r2SCAN meta-GGA run on Re diffusion along the bcc Mo Σ3[11̄0](112) STGB (remark: this method missed its lab check) finished: segregation energy from its most stable site in bulk Mo (negative if bound) = -0.15 eV